Computed values

Calculations on rhombohedral K₂Pb₃P (space group R-3m) with PBEsol (remark: doubtful: it includes the strain energy of another functional's geometry) yield an energy of mixing from KPb2 and KP2 in the Fd-3m structure of -18.61 meV/atom.